First-principles data

Formula, Symmetry, System, Functional, Remark, Result
Ti4AlSb2, "I4/mcm, no. 140", -, r2SCAN, -, energy of formation -0.51 eV/atom
ScSbTe3, "Pnma, no. 62", -, "diffusion Monte Carlo on cohesion (with LDA's fixed nodes, against r2SCAN+rVV10)", -, correction by diffusion Monte Carlo to the cohesive energy -0.12 eV per atom
Ta2MoOs, "Fm-3m, no. 225", -, r2SCAN, -, shear modulus 142 GPa; Young's modulus 364 GPa
L12 CoNi3, "Pm-3m, no. 221", -, r2SCAN, -, density 9.16 g/cm³; energy above competing phases 29 meV/atom; cohesive energy 4.66 eV/atom; states at Fermi level 1.27 per eV per atom
TlPt2S3, "P-3m1, no. 164", -, r2SCAN, -, bulk modulus 35 GPa
Ba3Sr4O7, "C2/m, no. 12", -, HSE06, -, net moment 0.00 μB/atom
NbFeGe, P-62m, -, r2SCAN, -, largest atomic moment 2.47 μB; magnetisation 0.00 T; size of the spin polarisation at Fermi level 0.00 %; lead of parallel spins over the best other order -141 meV per magnetic atom
La12Ni6Ga (321), "Im-3, no. 204", spin-restricted, r2SCAN, -, work function 2.82 eV
α-Pt12Si5 (100), -, -, r2SCAN, -, work function 5.15 eV
NaGdTi2O6 (010), "Pmn21, no. 31", -, r2SCAN, -, surface energy 1.05 J/m2
Ba2Zn(PO4)2 (310), "C2/m, no. 12", -, r2SCAN, -, surface energy 0.48 J/m2
Al4SnO8, "C2/m, no. 12", -, r2SCAN, -, bulk modulus 179 GPa
AgCoF6, "P-1, no. 2", -, r2SCAN+U, -, density 4.45 g/cm³; energy above competing phases 15 meV/atom
LiBa2ZnFeN3, "Cc, no. 9", -, r2SCAN, -, volume 17.9 Å³/atom
LiNi2Ir, Cmmm, -, r2SCAN, -, shear modulus 93 GPa; Young's modulus 240 GPa
β-Ca3N2 (10-14), -, -, r2SCAN, -, surface energy 1.07 J/m2
Ga2SiSe (211), "I-42d, no. 122", -, r2SCAN, -, surface energy 0.76 J/m2
Mg4Rh7As6 (111), "Im-3m, no. 229", -, r2SCAN, -, surface energy 1.15 J/m2
NaGdTiO4, "Pbcm, no. 57", -, a test of r2SCAN+U's magnetic order (no splitting calculated), not an altermagnet, mean altermagnetic splitting in HSE06 0.000 eV
L12 MnZn3, "Pm-3m, no. 221", -, r2SCAN, -, energy of formation -0.10 eV/atom
TlSe-type In0.5Ga0.5Se (110), -, -, r2SCAN+rVV10, -, ionization energy 4.67 eV
V2SiO5, "I41/amd, no. 141", -, HSE06, -, calculated least direct gap 3.09 eV; density 3.91 g/cm³; energy above competing phases -15 meV/atom
Rb3(CO3)F, "R-3c, no. 167", -, "diffusion Monte Carlo on cohesion (with LDA's fixed nodes, against r2SCAN)", -, correction by diffusion Monte Carlo to the cohesive energy 0.02 eV per atom
KNa2ScI6 (10-14), "R3, no. 146", -, r2SCAN+rVV10, -, surface energy 0.23 J/m2